DFT results

## CsSrSb (P4/nmm)
the RPA on formation and cohesion (on PBEsol's orbitals) results
RPA atomization energy per atom: 2.56 eV/atom
RPA energy of formation ΔEf: -0.94 eV/atom

## YPdTl (P-62m)
the RPA on formation and cohesion (on PBEsol's orbitals) results
RPA atomization energy per atom: 3.97 eV/atom
RPA energy of formation ΔEf: -0.74 eV/atom

## AuBe2 (Fd-3m)
the RPA on formation and cohesion (on PBEsol's orbitals) results
RPA atomization energy per atom: 3.33 eV/atom
RPA energy of formation ΔEf: -0.13 eV/atom

## TiBeSi (Pnma)
the RPA on formation and cohesion (on PBEsol's orbitals) results
RPA atomization energy per atom: 4.51 eV/atom